Simulation summary

compound; space group; system; functional; remark; result
I/InP(110) with 8.2 I atoms nm⁻² adsorbed on the originally clean surface; -; 1.47 nm² cell; r2SCAN+rVV10; a rebuilt layer, which a real surface needn't reach; "initial-state mean Bader charge of the surface indium atoms that go on to bond 1 added I 0.90 e; final-state mean Bader charge of surface indium bonded to 1 added I 1.01 e; initial mean bond distance to back-bonded P neighbours, intact bonds, for surface In that takes up 1 added I 2.538 Å; mean d(In–P) of intact back bonds, post-modification, surface In with 1 added I 2.557 Å"
gas-phase dissociative ionization e⁻ + MnCp(CO)(N2) → MnCp(N2) + CO⁺ + 2 e⁻; -; -; r2SCAN-D4//ωB97X-D3(BJ); "not checked against measurements; a ground state's spin is unsure"; 0 K thermochemical threshold energy 15.42 eV
CHNH(a) → CNH(a) + H(a) on the Al-terminated (100) face of NiAl; -; -; harmonic transition-state theory on r2SCAN+rVV10//rev-vdW-DF2; the same calculation in rev-vdW-DF2 missed its lab check on barriers; "log10(k_1/s⁻¹), forward step, T = 200 °C -3.7; log10(k_1/s⁻¹), forward step, T = 300 °C -0.7; log10(k_1/s⁻¹), forward step, T = 400 °C 1.4; log10 of the reverse rate coefficient in s⁻¹ per surface site at 300 °C, for unit coverages of the reacting species 2.3"
monoclinic ZrO2; -; Ta(Zr)–Cl(O) complex, charge -1, spin 1/2, on the O site with 3 Zr at a mean 2.09 Å, about C1 symmetry, nucleus: Ta with 6 O at 2.09 to 2.32 Å and 1 Cl at 2.39 Å, part of the defect and with the most spin; r2SCAN on HSE06 geometries; "transition-metal guests' couplings missed their lab check; this charge is never the stable one; the orbital term is left out, and may be large; the isotropic part lacks core polarization; in a test radical the isotropic part was over 25% off the all-electron value"; ¹⁸¹Ta anisotropic hyperfine parameter b (A∥ = a + 2b) -41.6 MHz
H2O2 on the clean wurtzite ZnO(10-10) surface; -; coverage 0.75 per nm², intact; HSE06-D3//r2SCAN+rVV10; -; energy of adsorption, negative when adsorption is favorable -1.41 eV
gaseous GaH2(OSiMe3); -; name: dihydrido(trimethylsiloxo)gallium; G0W0@ωB97X-D3(BJ)//ωB97X-D3(BJ); not checked against measurements; "E_B of occupied level 2 (numbered from the HOMO, degenerate levels grouped) 11.3 eV; E_B of occupied level 3 (numbered from the HOMO, degenerate levels grouped) 12.1 eV; E_B of occupied level 4 (numbered from the HOMO, degenerate levels grouped) 12.6 eV; E_B of occupied level 5 (numbered from the HOMO, degenerate levels grouped) 13.5 eV; E_B of occupied level 6 (numbered from the HOMO, degenerate levels grouped) 13.9 eV; E_B of occupied level 7 (numbered from the HOMO, degenerate levels grouped) 14.4 eV"
2H-MoSe2; -; I(Se) center; G0W0@r2SCAN + r2SCAN+rVV10 relaxation energies; "not converged with the cell's size; not checked against measurements"; transition level ε(+/0) measured from the VBM 1.01 eV
Hf dissolved interstitially in amorphous silicon nitride SiN:H with 20% H; -; charge +4, Fermi level at mid-gap, mean over cells' lowest sites; DD-PBE0 on r2SCAN geometries; "not checked against measurements; the glass is a bond-switching model"; solution energy relative to a free Hf atom -2.61 eV
bilayer of GaSe-type In2SSe (Se-In-In-S from the bottom) on GaSe-type In2SSe (S-In-In-Se from the bottom) sliding from AbbA BaaB to AbbA CbbC stacking; -; sites lettered from the bottom, anions in capitals; r2SCAN+rVV10; not checked against measurements; peak interlayer shear stress (out of AbbA BaaB stacking) 274 MPa
a-Ga-Zn-O (cation ratio Ga:Zn = 5:1); -; "O atom (bonded to 2 Ga and 1 Zn; 2.87 Å from the defect) at an O vacancy holding one H (charge -1; as H on metal; the missing O was bonded to 3 Ga; nearest metals Ga at 1.8 Å, Ga at 1.8 Å, Ga at 1.9 Å, Zn at 3.6 Å and Ga at 3.6 Å)"; r2SCAN; "such values missed their lab check; a learned potential made the glass; metals trap two of the electrons"; "¹⁷O NMR quadrupolar coupling parameter C_Q 5.20 MHz; EFG asymmetry parameter η 0.64"
3C-SiC; -; Zn(Si) center, 3C polytype, charge -1, spin 1/2, about C3v symmetry, nucleus: C with 3 Si at 1.86 Å and 1 Zn at 2.19 Å, with the most spin; HSE06; -; "smallest-magnitude principal component of the carbon-13 HFC tensor 7.39 MHz; intermediate-magnitude principal value of the ¹³C hyperfine tensor 7.39 MHz; principal ¹³C hyperfine coupling constant of largest magnitude 151 MHz; core-polarization contribution to the ¹³C isotropic hyperfine coupling constant -55.3 MHz"
Al diffusion along the Σ5 twist grain boundary on the (001) plane of fcc Cu; -; -; r2SCAN; "this method missed its lab check; may depend on the cell's width"; segregation energy relative to the most stable site in bulk Cu (negative = favourable) -0.09 eV
Σ5 (430)/(100)[001] asymmetric tilt grain boundary in CsCl-type IrAl; -; -; PBEsol + SOC + Landauer transport; "the same calculation in r2SCAN missed its lab check on pure metals' clean boundaries; may not be converged"; "RA 8.22 fΩ m²; electron reflection coefficient R (mean), (430) side incidence 71.4 %; electron reflection coefficient R (mean), (100) side incidence 72.8 %; Landauer conductance per unit area 0.08766 ×10¹⁵ S/m²"
IrSi; Pnma; K(Si) center; r2SCAN; "not checked against measurements; may not be converged with the cell's size"; heat of solution of potassium (references: bulk K and bulk Si) 6.10 eV
amorphous phase of HfAl2O5; -; reaction Hf-O + NH3 → Hf-NH2 + H-O of one molecule with one Hf-O bond, at one 2.12 Å bond picked as typical, with the attacked Hf bonded to 6 O, and the leaving O to 2 Al and 1 Hf at angles of 117° and 132° to the bond; rev-vdW-DF2 on r2SCAN+rVV10 geometries; "the same calculation in r2SCAN+rVV10 missed its lab check on reaction energies; a learned potential made the glass; other bonds change too; the search is unsure in glasses with a metal; the attacked bond doesn't fully break"; energy of reaction from the separated gas molecule and glass, negative when energetically favored 2.03 eV
reaction MoCp2Cl2(g) + 10/3 N2O(g) → Mo(s) + 4/3 CpH(g) + 10/3 CO(g) + 10/3 N2(g) + 2 HCl(g); -; -; optB88-vdW//rev-vdW-DF2; this method missed its lab check, putting depositions too far uphill; "reaction energy (electronic) -3.04 eV; reaction free energy at 200 °C with each gas at 1 bar -7.98 eV; reaction free energy at 300 °C with each gas at 1 bar -8.88 eV; reaction free energy at 400 °C with each gas at 1 bar -9.78 eV"
polar Pca2₁ phase of ZrO2 with 6.25 cat.% La and compensating vacancies on 1.56% of O sites; -; (001) film at +2% biaxial strain, one quasi-random Zr30La2O63 cell, uniform polarization reversal through the tetragonal structure; LDA; not checked against measurements; "energy barrier for polarization reversal 42.4 meV per formula unit; reaction energy of polarization switching, E_final − E_initial, without dopant rearrangement 31.7 meV per formula unit; P_s along c (ΔP/2) 42.5 μC cm⁻²"
5-atom Pd cluster on β-Si3N4(10-10) with 4.5 NH2 and 4.5 NH per nm²; -; lowest flat-lying form; r2SCAN+rVV10; the flat form isn't level; "shortest Pd-Pd bond length in the cluster 2.52 Å; closest contact with a surface N atom 2.18 Å; net atomic charge summed over the cluster, Bader method -0.34 e; m_s of the cluster (Hirshfeld, net) 1.8 Bohr magnetons; cluster/support interaction energy with the isolated cluster kept at its adsorbed geometry (positive for attraction) 4.21 eV"
bare (1-102)-oriented α-Al2O3 substrate; -; ordered monolayer of the phosphonic acid C10H6F17O3P (R-PO(OH)2 → RPO3H* + H*, R = 1H,1H,2H,2H-perfluorodecyl, H* on a surface anion), 2.74 molecules per nm², 2 per cell; BEEF-vdW on rev-vdW-DF2 geometries; "this kind of calculation missed its lab check; such changes were mostly too negative; protons moved, so the layer isn't quite the equation's product"; change in work function after coating, taken as the vacuum-level step with band bending neglected 0.89 eV
wurtzite AlN; P63mc; S on N's site next to Si on Al's site, charge 0; r2SCAN; -; Bader atomic charge at a single Al site (distance to defect centre: 5.9 Å) 2.40 e
cubic Sc2O3; -; indium diffusing interstitially, path: the lowest for long-range travel, charge +1; PBEsol; "a rival form or path lies close; not checked against measurements"; "lowest eigenvalue of the saddle-point elastic dipole tensor relative to the orientation-averaged ground state (positive for lattice expansion) 7.1 eV; intermediate principal value of the saddle-point elastic dipole tensor relative to the orientation-averaged ground state (positive = expansive) 9.7 eV; ΔP_max, largest principal elastic dipole of the transition state after subtracting the orientation-averaged ground-state dipole (positive for dilatation of the crystal) 13.9 eV"
amorphous Ga-Zn oxide (Ga:Zn = 1:5); -; "Zn atom (bonded to 3 O and 1 H; to 4 O without the defect; 1.65 Å from the defect) at an O vacancy holding one H (charge -1; as H on metal; the missing O was bonded to 4 Zn; nearest metals Zn at 1.9 Å, Zn at 2.0 Å, Zn at 2.1 Å, Zn at 2.2 Å and Zn at 3.4 Å)"; r2SCAN; "not checked against measurements; a learned potential made the glass; it may ionize in a larger cell; metals trap two of the electrons, and in HSE06 such forms are almost never as stable as charge +1; without the cell's charged background, about 0.2 eV higher per unit of positive charge; with the core hole its sign may differ"; "Zn 1s BE shift (initial state only) vs. mean Zn BE of the defect-free film 0.40 eV; ΔE_B(Zn 1s, initial state) with respect to the same site in the defect-free cell 0.26 eV"
the aqueous cleavage of the Si-N bond of SiF3-NHCH3 (a cluster model of SiCN) by H3PO4; -; 3 further explicit waters, etchant at 1 mol/L, associative path; ωB97M-V/SMD//B3LYP-D4; "this method missed its lab check; in ωB97M-V/SMD it lies below a neighboring minimum, so is no barrier from that side"; fourth transition-state free energy with respect to infinitely separated reactants (hydrogen transfer, 25 °C) -62.6 kJ/mol
quartz (SiO2); P3_221; Sn(Si)–S(O) complex, net spin 1 μB at charge +1 and 0 μB at charge 0; HISS; -; "configuration-coordinate difference ΔQ between the q = +1 and q = 0 equilibrium geometries 4.56 amu^½ Å; peak atomic displacement for the +1/0 charge-state pair 0.32 Å"